formula; space group; theory; cell volume per atom [Å^3/atom]
CsSrH3; Pm-3m; r2SCAN+rVV10; 22.5
cubic VMnCoGa; F-43m, cubic; r²SCAN; 12.3